DFT results

gadolinium gallium oxide (Gd3GaO6) (Cm) | mBEEF | net spin moment 2.1 μ_B/atom
Co4Ti3Fe intermetallic (Im-3m) | r2SCAN+rVV10 | net spin moment 0.9 μ_B/atom
Ru3Cu2Ag intermetallic (P3m1) | DFT-r2SCAN | net spin moment 0.2 μ_B/atom
lutetium manganese nickel germanide (LuMnNiGe2) (I-4m2) | DFT-HSE06 | net spin moment 0.9 μ_B/atom
Li3RhO4 (Cmmm), -1% biaxial strain in the (010) plane | DFT-PBEsol | net spin moment 0.0 μ_B/atom
CoMg (Pm-3m) | DFT (LDA) | net spin moment 0.3 μ_B/atom
NiCu2Al (P4/mmm), on the lattice of TiCu2Al | LAK | net spin moment 0.0 μ_B/atom
Co6CuRuAl4 (I4mm) | DFT-PBEsol | net spin moment 0.6 μ_B/atom
InFeB2O6 (R-3) | PBEsol+SOC (remark: not the ground state) | net spin moment 0.5 μ_B/atom
NbRhCo2Ni2 (Imm2) | DFT-r2SCAN | net spin moment 0.7 μ_B/atom
silver manganese oxide (AgMnO2) (C2/m), biaxial ε_∥ = +1%, (100) plane | DFT-PBEsol (remark: not the ground state) | net spin moment 1.0 μ_B/atom
Nd2AuZnSi2 (P-6m2) | optB88-vdW+U+SOC | net spin moment 1.1 μ_B/atom
CaMnSi2O6 (R-3) | DFT-r2SCAN | net spin moment 0.5 μ_B/atom
CeSH (P63/mmc) | WC | net spin moment 0.3 μ_B/atom
Ni4Ag4Ge (I4/mmm) | optB88-vdW | net spin moment 0.1 μ_B/atom
Cd3Mn3Se4Te2 (P3m1) | HISS (remark: not the ground state) | net spin moment 1.2 μ_B/atom